Computed values

DFT (r2SCAN) run on ordered PtGe0.25Si0.75 [No. 6] finished: density of states within about 0.2 eV of the Fermi level = 0.214 states/eV per atom
DFT (PBE) run on LiMgPt4 [No. 174], under biaxial strain of +2.4% in the (0001) plane finished: density of states within about 0.2 eV of the Fermi level = 0.530 states/eV per atom, energy relative to the unstrained cell = 16.54 meV/atom, mean in-plane stress, positive in tension = 6.533 GPa
DFT (PBE) run on FePt2Ni4 [No. 166], (0001) plane strained biaxially by -2.4%, remaining dimensions unchanged finished: density of states within about 0.2 eV of the Fermi level = 1.295 states/eV per atom, spin polarisation near the Fermi level = -70.97 %, largest spin moment on one atom = 2.824 μB, energy relative to the unstrained cell = 24.66 meV/atom, mean in-plane stress, positive in tension = -14.01 GPa
MS2 run on Co2CO [No. 187] finished: density of states within about 0.2 eV of the Fermi level = 0.375 states/eV per atom, mean Fermi velocity = 1.529 10⁵ m/s, spin polarisation near the Fermi level = -67.33 %, largest spin moment on one atom = 1.196 μB
DFT (PBEsol) run on ZrMoCN [No. 164], under biaxial strain of +3% in the (0001) plane finished: density of states within about 0.2 eV of the Fermi level = 0.597 states/eV per atom, energy relative to the unstrained cell = 21.33 meV/atom, mean in-plane stress, positive in tension = 8.937 GPa
DFT (r2SCAN) run on RuCrCN [P63mc], at 5 GPa finished: density of states within about 0.2 eV of the Fermi level = 0.655 states/eV per atom
DFT (PBEsol) run on TaMnP [No. 129] finished: density of states within about 0.2 eV of the Fermi level = 0.548 states/eV per atom, spin polarisation near the Fermi level = -1.03 %, largest spin moment on one atom = 1.590 μB
rev-vdW-DF2 run on ScBSb2 [No. 51], with the lattice vectors of AlBSb2 finished: density of states within about 0.2 eV of the Fermi level = 0.501 states/eV per atom
DFT (PBEsol) run on In3Ga2N3As2 [No. 44] finished: density of states within about 0.2 eV of the Fermi level = 0.115 states/eV per atom
DFT (PBE) run on WZr3Si4 [No. 6] finished: density of states within about 0.2 eV of the Fermi level = 0.531 states/eV per atom
PW91 run on CoPdCu [No. 164], under biaxial strain of -1.5% in the (0001) plane finished: density of states within about 0.2 eV of the Fermi level = 0.891 states/eV per atom, spin polarisation near the Fermi level = -59.31 %, largest spin moment on one atom = 1.750 μB
DFT (PBEsol) run on β-tin Si, under uniaxial strain of -1.2% in the [110] direction finished: density of states within about 0.2 eV of the Fermi level = 0.350 states/eV per atom, mean Fermi velocity = 12.60 10⁵ m/s, energy relative to the unstrained cell = 1.304 meV/atom, uniaxial stress, positive in tension = -2.611 GPa
DFT (PBEsol) run on C5Si3 [No. 156], P = 2 GPa finished: density of states within about 0.2 eV of the Fermi level = 0.196 states/eV per atom
PW91 run on KCu4As2 [R-3m] finished: density of states within about 0.2 eV of the Fermi level = 0.298 states/eV per atom
DFT (PBE) run on Pt3Bi2 [No. 164] finished: density of states within about 0.2 eV of the Fermi level = 0.553 states/eV per atom
DFT (r2SCAN) run on HfV3Si4 [No. 6] finished: density of states within about 0.2 eV of the Fermi level = 0.665 states/eV per atom
DFT-LDA run on Hg2Cd2SeTe3 [No. 47], with the lattice vectors of Pb2Cd2SeTe3 (remark: doubtful) finished: density of states within about 0.2 eV of the Fermi level = 0.473 states/eV per atom
DFT (PBEsol) run on CSi2 [No. 164], under uniaxial strain of +1.5% in the [11-20] direction finished: density of states within about 0.2 eV of the Fermi level = 0.205 states/eV per atom, energy relative to the unstrained cell = 1.409 meV/atom, uniaxial stress, positive in tension = 2.744 GPa
DFT (PBE) run on PtHg2GaPb2 [R-3m], +4.5% shear strain between [0001] and [11-20] finished: density of states within about 0.2 eV of the Fermi level = 0.381 states/eV per atom, energy relative to the unstrained cell = 2.230 meV/atom, shear stress = 0.615 GPa
DFT (PBE) run on Rb2CdHfSe4 [No. 187], (0001) plane strained biaxially by +1.5%, remaining dimensions unchanged (remark: doubtful) finished: density of states within about 0.2 eV of the Fermi level = 0.560 states/eV per atom
PBEsol+SOC run on TiGe [P4/nmm] finished: density of states within about 0.2 eV of the Fermi level = 0.644 states/eV per atom
DFT (PBEsol) run on CoCu [P-6m2] finished: density of states within about 0.2 eV of the Fermi level = 1.060 states/eV per atom, mean Fermi velocity = 3.089 10⁵ m/s, spin polarisation near the Fermi level = -67.56 %, shear modulus (Hill average) = 72.80 GPa, Young's modulus (Hill average) = 193.8 GPa, elastic constant C11 = 320.7 GPa
DFT (PBEsol) run on Co4TiZrSi4 [C2/m] finished: density of states within about 0.2 eV of the Fermi level = 0.539 states/eV per atom
DFT (PBEsol) run on ZrMoN2 [No. 164] finished: density of states within about 0.2 eV of the Fermi level = 0.300 states/eV per atom, mean Fermi velocity = 3.694 10⁵ m/s
WC run on Ti2TaVSi4 [No. 47], +1.5% [010] uniaxial strain, lateral dimensions fixed finished: density of states within about 0.2 eV of the Fermi level = 0.536 states/eV per atom
DFT (PBEsol) run on Mn6IrNiN2 [No. 123], P = 5 GPa finished: density of states within about 0.2 eV of the Fermi level = 1.198 states/eV per atom
DFT-LDA run on WMoGeSi3 [Cm], +1% biaxial strain in the (001) plane finished: density of states within about 0.2 eV of the Fermi level = 0.122 states/eV per atom
DFT-LDA run on α-TiO finished: density of states within about 0.2 eV of the Fermi level = 0.387 states/eV per atom
AM05 run on WNi2Al [No. 225], P = 12 GPa finished: density of states within about 0.2 eV of the Fermi level = 0.618 states/eV per atom
SCAN run on Li2TaO2 [P-3m1], +4.5% shear strain between [010] and [100] (remark: doubtful) finished: density of states within about 0.2 eV of the Fermi level = 0.134 states/eV per atom
DFT (PBEsol) run on C49 TiSi2, under biaxial strain of -0.75% in the (001) plane (remark: doubtful: the average over energy may be far from the value at the Fermi level itself, and can even change the other way) finished: density of states within about 0.2 eV of the Fermi level = 0.259 states/eV per atom
DFT (PBEsol) run on Ag3Cd [No. 194], under uniaxial strain of +1.5% in the [0001] direction finished: density of states within about 0.2 eV of the Fermi level = 0.232 states/eV per atom, energy relative to the unstrained cell = 1.741 meV/atom, uniaxial stress, positive in tension = 2.363 GPa